DFT results

Q: What does LDA give for vanadium incorporated on the cadmium sublattice (site 1 of 2) in Cd3 Mg2 Te5 (space group Cm) (1 in 9)?
A: The cell spin magnetic moment is 2.977 μ_B and the largest on-site spin moment is 2.498 μ_B.

Q: What does SevenNet-0 (machine-learned potential) give for a neutral sodium-site vacancy (site 1 of 2) in F6 Ga1 Na3 (space group R-3) (30-atom cell, from the pure elements)?
A: The formation energy is 4.9 eV.

Q: What does PBEsol give for a neutral fluorine-site vacancy in F6 Li2 W1 (space group P-31m) (27-atom cell)?
A: The density of electronic states g(E) within roughly 0.4 eV on either side of the Fermi level is 0.903 states/eV per atom.

Q: What does r2SCAN give for K2 Li3 Na1 Ni2 O4 (space group C222)?
A: The cell volume per atom is 14 Å³ per atom.

Task: estimate the r²SCAN+D3(BJ) result for Ca substituting for Sr in α-Sr2VO4 (space group I4/mmm) (1 in 10) (remark: doubtful: it includes the strain energy of another functional's geometry).
Answer: ΔE_sub 0.0 eV

Q: What does HISS give for Mo2 S1 Se2 Te1 (space group Cm)?
A: The calculated band gap Eg is 1.5 eV.

Q: What does PBEsol give for WMo6 (space group I4/mmm)?
A: The elastic modulus C33 is 504.0 GPa, the elastic modulus C44 is 112.0 GPa, the Voigt-Reuss-Hill Poisson ratio ν_VRH is 0.302, the longitudinal sound velocity vl (polycrystalline) is 6.267 km s⁻¹, the S-wave velocity of the polycrystalline material is 3.336 km s⁻¹ and the Debye temperature ΘD from the average sound velocity is 446.3 K.

Task: estimate the LDA result for tellurium incorporated on the phosphorus sublattice in In3 N1 P2 (space group I-4m2) (1 in 10).
Answer: calculated energy of the lowest unoccupied state relative to the highest occupied state 0.000 eV